DFT results

Al3Sc(111) in contact with β-gallia-structured Al2O3(100) was studied in r2SCAN+rVV10, where its interface distance d_int equals 2.75 angstrom. CdSe(000-1) covered by Nb was studied in r2SCAN with HSE06 band edges (remark: this method failed a lab check: a barrier's change between two contacts on one III–V crystal; this method failed a lab check: a barrier's change between two nitrides or other such compounds on Si or Ge), where its n-type Schottky barrier height equals 0.0401 eV and its p-type Schottky barrier height equals 1.37 eV. CdS(10-10) covered by Na was studied in r²SCAN, where its γ_int equals -2.40 J/m^2. Within r2SCAN+rVV10 with HSE06 band edges, P63/mmc Ti(10-11) on Cmcm NaAlF4(010) (remark: this method failed a lab check: a barrier's change between two metals on one substrate) is found to have an n-type Schottky barrier height of 1.75 eV and a p-type Schottky barrier height of 7.55 eV.